Calculations on the reactant complex of the gas-phase oxygen transfer IrCp + N2O → IrOCp + N2 (triplet) with ωB97M-V//ωB97X-D3(BJ) (remark: not checked against measurements; strong spin-orbit coupling is left out) yield a H(298 K) − ΣH(free reactants, 298 K) of -106.1 kJ/mol.

With PW6B95-D3(BJ)//ωB97X-D3(BJ), we obtain for the post-reaction complex for the gas-phase ligand metathesis ReCl5 + Zn(C2H5)2 → Re(C2H5)Cl4 + Zn(C2H5)Cl (triplet) (remark: not checked against measurements; strong spin-orbit coupling is left out) a H(298 K) − ΣH(free reactants, 298 K) of -196.0 kJ/mol.

With PBE0-D3(BJ)//ωB97X-D3(BJ), we obtain for the product complex of the gas-phase ligand exchange Cu(iPr-amd) + Al(C2H5)3 → Cu(C2H5) + Al(iPr-amd)(C2H5)2 (singlet; iPr-amd: N,N'-diisopropylacetamidinate) (remark: not checked against measurements) a H(298 K) − ΣH(free reactants, 298 K) of -240.4 kJ/mol.

Calculations on the pre-reaction complex of the gas-phase protolysis Mo(OH)3Cl2 + H2O → Mo(OH)4Cl + HCl (doublet) with PW6B95-D3(BJ)//ωB97X-D3(BJ) (remark: not checked against measurements) yield a H(298 K) − ΣH(free reactants, 298 K) of -49.5 kJ/mol.

Calculations on an intermediate of the gas-phase oxidative addition CoH(PF3)3 + H2 → CoH3(PF3)3 (singlet, with both the old and the new bonds) with PW6B95-D3(BJ)//ωB97X-D3(BJ) (ωB97X-V for some structures) (remark: not checked against measurements) yield a H(298 K) − ΣH(free reactants, 298 K) of -72.6 kJ/mol.

With PBE0-D3(BJ)//ωB97X-D3(BJ), we obtain for the pre-reaction complex of the gas-phase insertion Pt(CH3)2(CO)2 + SiHCl → Pt(SiHClCH3)(CH3)(CO)2 (singlet) (remark: not checked against measurements) a H(298 K) − ΣH(free reactants, 298 K) of -78.6 kJ/mol.

With PW6B95-D3(BJ)//ωB97X-D3(BJ), we obtain for the product complex of the gas-phase protolysis Rh(EtCp)(chd) + HCl → Rh(chd)Cl + EtCpH (singlet; EtCpH: 1-ethylcyclopentadiene, chd: 1,3-cyclohexadiene) (remark: not checked against measurements) a H(298 K) − ΣH(free reactants, 298 K) of -12.4 kJ/mol.

Calculations on an intermediate species in the vapor-phase ligand exchange of WOCl4 with Ga(CH3)3 producing WO(CH3)Cl3 and Ga(CH3)2Cl (singlet, with both the old and the new bonds) with ωB97M-V//ωB97X-D3(BJ) (remark: not checked against measurements) yield a H(298 K) − ΣH(free reactants, 298 K) of -14.4 kJ/mol.

Calculations on the post-reaction complex for the gas-phase ligand metathesis MoOF4 + TiCl4 → MoOClF3 + TiCl3F (singlet) with PBE0-D3(BJ)//ωB97X-D3(BJ) (remark: not checked against measurements) yield a H(298 K) − ΣH(free reactants, 298 K) of -36.5 kJ/mol.

With PW6B95-D3(BJ)//ωB97X-D3(BJ), we obtain for the reactant complex of the gas-phase abstraction Cu(iPr-amd) + O → Cu(CH3CH(CH2)NC(CH3)NCH(CH3)CH3) + OH (triplet; iPr-amd: N,N'-diisopropylacetamidinate) (remark: not checked against measurements) a H(298 K) − ΣH(free reactants, 298 K) of -256.9 kJ/mol.

With PW6B95-D3(BJ)//ωB97X-D3(BJ), we obtain for an intermediate of the gas-phase ligand exchange Co(tmeda)Cl2 + AlH(CH3)2 → CoH(tmeda)Cl + Al(CH3)2Cl (quartet, with both the old and the new bonds; tmeda: tetramethylethylenediamine) (remark: not checked against measurements) a H(298 K) − ΣH(free reactants, 298 K) of -123.3 kJ/mol.

With r2SCAN-D4//ωB97X-D3(BJ), we obtain for the complex of Zn(CH2)(CH3) with NH3 produced in the gas-phase abstraction reaction between Zn(CH3)2 and NH2 (doublet) (remark: not checked against measurements) a H(298 K) − ΣH(free reactants, 298 K) of -65.3 kJ/mol.

With r2SCAN-D4//ωB97X-D3(BJ), we obtain for the pre-reaction complex of the gas-phase insertion WCl5 + SiHCl → W(SiHCl2)Cl4 (doublet) (remark: not checked against measurements; strong spin-orbit coupling is left out) a H(298 K) − ΣH(free reactants, 298 K) of -118.0 kJ/mol.

Calculations on the reactant complex of the gas-phase insertion TaH3Cp2 + SiCl2 → TaH2(SiHCl2)Cp2 (singlet) with PW6B95-D3(BJ)//ωB97X-D3(BJ) (remark: not checked against measurements) yield a H(298 K) − ΣH(free reactants, 298 K) of -91.8 kJ/mol.

With PBE0-D3(BJ)//ωB97X-D3(BJ), we obtain for the reactant complex of the gas-phase ligand exchange RhCl3 + Si(CH3)3(N(CH3)2) → Rh(N(CH3)2)Cl2 + SiCl(CH3)3 (singlet) (remark: not checked against measurements; a ground state's spin is unsure) a H(298 K) − ΣH(free reactants, 298 K) of -177.1 kJ/mol.

Calculations on the reactant complex of the gas-phase protolysis YCl3 + H2O2 → Y(OOH)Cl2 + HCl (singlet) with PW6B95-D3(BJ)//ωB97X-D3(BJ) (remark: not checked against measurements) yield a H(298 K) − ΣH(free reactants, 298 K) of -105.7 kJ/mol.

With r2SCAN-D4//ωB97X-D3(BJ), we obtain for the product complex of the gas-phase ligand exchange Rh(hfac)(CO)2 + SiH(CH3)3 → RhH(CO)2 + Si(CH3)3(OC(CF3)(CHC(CF3)(O))) (singlet; hfac: hexafluoroacetylacetonate) (remark: not checked against measurements) a H(298 K) − ΣH(free reactants, 298 K) of 23.5 kJ/mol.

Calculations on the product complex of the gas-phase protolysis MnCp2 + HCOOH → Mn(HCOO)Cp + CpH (sextet) with PW6B95-D3(BJ)//ωB97X-D3(BJ) (remark: not checked against measurements; a ground state's spin is unsure) yield a H(298 K) − ΣH(free reactants, 298 K) of -67.7 kJ/mol.

With PW6B95-D3(BJ)//ωB97X-D3(BJ), we obtain for the pre-reactive complex for gas-phase ligand exchange between WOF4 and SiCl(CH3)3 to form WOClF3 and SiF(CH3)3 (singlet) (remark: not checked against measurements) a H(298 K) − ΣH(free reactants, 298 K) of -45.4 kJ/mol.

Calculations on the reactant complex of the gas-phase ligand exchange Ta((CH3)3CN)(N(CH3)2)3 + AlH(CH3)2 → TaH((CH3)3CN)(N(CH3)2)2 + Al(N(CH3)2)(CH3)2 (singlet) with r2SCAN-D4//ωB97X-D3(BJ) (remark: not checked against measurements) yield a H(298 K) − ΣH(free reactants, 298 K) of -163.9 kJ/mol.

With PBE0-D3(BJ)//ωB97X-D3(BJ), we obtain for the post-reaction complex for the gas-phase ligand metathesis Ti(CH3)2Br2 + Al(CH3)3 → Ti(CH3)3Br + Al(CH3)2Br (singlet) (remark: not checked against measurements) a H(298 K) − ΣH(free reactants, 298 K) of -51.4 kJ/mol.

With r2SCAN-D4//ωB97X-D3(BJ), we obtain for the pre-reaction complex of the gas-phase protolysis MoO(NH2)3Cl + NH3 → MoO(NH2)4 + HCl (singlet) (remark: not checked against measurements) a H(298 K) − ΣH(free reactants, 298 K) of -36.4 kJ/mol.

With PW6B95-D3(BJ)//ωB97X-D3(BJ), we obtain for an intermediate species in the vapor-phase ligand exchange of Rh(CH2CHCH2)3 with TiCl4 producing Rh(CH2CHCH2)2Cl and Ti(CH2CHCH2)Cl3 (singlet, with both the old and the new bonds) (remark: not checked against measurements) a H(298 K) − ΣH(free reactants, 298 K) of -7.3 kJ/mol.

Calculations on the reactant complex of the gas-phase ligand exchange CuI + Al(N(CH3)2)3 → Cu(N(CH3)2) + Al(N(CH3)2)2I (singlet) with PW6B95-D3(BJ)//ωB97X-D3(BJ) (remark: not checked against measurements) yield a H(298 K) − ΣH(free reactants, 298 K) of -149.4 kJ/mol.

With PBE0-D3(BJ)//ωB97X-D3(BJ), we obtain for the reactant complex of the gas-phase oxidative addition Rh(C2H4)Cp + PH3 → RhH(C2H4)(PH2)Cp (singlet) (remark: not checked against measurements) a H(298 K) − ΣH(free reactants, 298 K) of -172.3 kJ/mol.

Calculations on the pre-reaction complex of the gas-phase insertion Al(CH3)2Cl + GeH2 → Al(GeH2Cl)(CH3)2 (singlet) with PW6B95-D3(BJ)//ωB97X-D3(BJ) (remark: not checked against measurements) yield a H(298 K) − ΣH(free reactants, 298 K) of -115.8 kJ/mol.

Calculations on the prereaction adduct in the vapor-phase silylation MoF5 + SiHCl3 → Mo(SiCl3)F4 + HF (doublet) with ωB97M-V//ωB97X-D3(BJ) (remark: not checked against measurements) yield a H(298 K) − ΣH(free reactants, 298 K) of -24.8 kJ/mol.

With PW6B95-D3(BJ)//ωB97X-D3(BJ), we obtain for an intermediate of the gas-phase ligand exchange ScCp2Cl + Zn(C2H5)2 → Sc(C2H5)Cp2 + Zn(C2H5)Cl (singlet, with both the old and the new bonds, off the path) (remark: not checked against measurements) a H(298 K) − ΣH(free reactants, 298 K) of -81.5 kJ/mol.

With PW6B95-D3(BJ)//ωB97X-D3(BJ), we obtain for the post-reaction complex for the gas-phase ligand metathesis GaF3 + SnCl4 → GaClF2 + SnCl3F (singlet) (remark: not checked against measurements) a H(298 K) − ΣH(free reactants, 298 K) of -104.4 kJ/mol.

Calculations on an intermediate species in the vapor-phase ligand exchange of NbF5 with In(CH3)3 producing Nb(CH3)F4 and In(CH3)2F (singlet, with both the old and the new bonds) with r2SCAN-D4//ωB97X-D3(BJ) (remark: not checked against measurements) yield a H(298 K) − ΣH(free reactants, 298 K) of -63.9 kJ/mol.

Calculations on an intermediate in the insertion reaction WF6 + SiHCl → W(SiHClF)F5 in the gas phase (singlet, with both the old and the new bonds, off the path) with ωB97M-V//ωB97X-D3(BJ) (remark: not checked against measurements) yield a H(298 K) − ΣH(free reactants, 298 K) of -42.9 kJ/mol.

With PW6B95-D3(BJ)//ωB97X-D3(BJ), we obtain for the reactant complex of the gas-phase ligand exchange Ru(MeCp)2 + AlCl3 → Ru(MeCp)Cl + Al(MeCp)Cl2 (singlet) (remark: not checked against measurements) a H(298 K) − ΣH(free reactants, 298 K) of -71.3 kJ/mol.